We ran HSE06 on aluminum orthotantalate in I41/a and found that its calculated bandgap energy is 5.29 eV.
We ran r2SCAN+rVV10 on the (210) face of NiSnSe in P213 (treated as non-magnetic) and found that its specific surface energy is 0.92 J/m^2.
When rhombohedral barium titanium oxide is calculated with r²SCAN, the max. k_t² is 44.4 %, the largest d_33 over all crystal orientations is 164.2 pC/N, the piezoelectric coefficient e_33 along the direction of its maximum is 5.95 C/m², the maximum effective transverse piezoelectric coefficient e31,f is 10.99 C/m², the maximum piezoelectric voltage constant g_33 is 122.4 mV m/N and the largest ratio of the squared effective piezoelectric coefficient e31,f to the absolute permittivity is 111.3 GPa.
We ran PBEsol on lithium metavanadate in R3c and found that its minimum principal piezoelectric strain coefficient for a field along the polar axis is 0.1 pC/N, its k²_max (thickness-shear mode) is 68.2 %, its maximum effective transverse piezoelectric coefficient e31,f is 6.02 C/m² and its largest ratio of the squared effective piezoelectric coefficient e31,f to the absolute permittivity is 70.5 GPa.
We ran HISS on GaB4N5 in I-4m2 and found that its calculated HISS band gap is 5.30 eV and its calculated excess of the smallest direct bandgap over the fundamental bandgap at the HISS level is 0.74 eV.
When MgAl2SiAs4 in Pmn21 is calculated with r²SCAN, the density is 3.64 g/cc, the decomposition energy (negative if stable) is 9 meV per atom and the atomisation energy per atom is 3.65 eV per atom.
When CmScRh2 in P4/mmm is calculated with phonons alone in PBEsol, with the spins held in order, at 300 K, the phonon-limited electrical resistivity at 300 K is 13.85 μΩ·cm and the electron mean free path due to electron-phonon scattering at 300 K is 13.8 nm.
When beryllium diphosphide in P21/c (carriers: holes) is calculated with HSE06, the m_h* in the lightest direction (HSE06) is 0.22 mₑ, the HSE06 hole effective mass along the heaviest direction is 4.00 mₑ, the assured HSE06 hole DOS effective mass is 1.24 mₑ, the valence-band N_v*K* at the HSE06 level is 4.3, the assured valence-band Fermi surface complexity factor N_v*K* from HSE06 is 4.3 and the smallest HSE06 direct gap between the top two valence bands near the band edge is 0.00 eV.
We ran r2SCAN+rVV10 on the (331) face of ThSeS in F-43m and found that its specific surface energy is 0.72 J/m^2.
When SrMg3SnN4 in P42/m is calculated with r2SCANh, the calculated smallest direct band-gap energy E_g,dir is 2.64 eV, the density is 4.42 g/cc and the decomposition energy (negative if stable) is -27 meV per atom.
When MgNi3Ge2 in P6mm is calculated with PBEsol, the elastic shear modulus is 61 GPa and the Young's modulus (Y) is 157 GPa.
We ran strained cells' stresses (r2SCAN) on BiRhTe in P213 (temperature: 600, bands: hse06, carriers: electrons, doping: 19) and found that its longitudinal (P-wave) modulus fed into AMSET is 182 GPa.
When Na5Nd4Ge4O16F in I-4 is calculated with r²SCAN (remark: 4f moments left out), the total magnetic moment per atom is 0.00 μB/atom.
We ran r²SCAN on Ti4NbN3 in P63/mmc and found that its formation energy is -1.48 eV per atom.
When K2(NO3)(N3) in Amm2 is calculated with HSE06, the calculated bandgap energy is 2.22 eV.
We ran r²SCAN on the (210) face of Zn2Ge3O8 in P4332 and found that its specific surface energy is 1.17 J/m^2.